Calculated properties

compound, system, method, ¹³C Fermi contact term a [MHz], dipolar ¹³C hyperfine coupling constant T (A∥ = a_iso + 2T) [MHz], atomic spin population (Voronoi partitioning) [electrons]
4H-silicon carbide, "boron-beryllium pair (BC–BeSi), 4H polytype, charge -2, spin 1/2, on the hexagonal site of Si and the quasi-cubic site of C, about Cs symmetry, nucleus: C with 3 Si at 1.84 Å and 1 Be at 1.85 Å, 3.13 Å from the atom with the most spin", DD-PBE0 on HSE06 geometries, 11.2, 2.92, 0.027